HCO on Ru(0001) in the presence of preadsorbed EtCp (1.9 ligands/nm²), 1.59 nm² cell | rev-vdW-DF2 (remark: this method missed its lab check on clean surfaces; an adsorbed state may be short-lived; the clean surface's cell may differ in width) | change in adsorption energy from the clean surface (positive if weaker): 0.12 eV
OH on Mo(110) with 1.7 preadsorbed (CH$_3$)$_3$CN per nm², 1.75 nm² cell | r²SCAN+rVV10//rev-vdW-DF2 (remark: the same calculation in rev-vdW-DF2 missed its lab check on clean surfaces; the clean surface's cell may differ in width) | change in adsorption energy from the clean surface (positive if weaker): 0.01 eV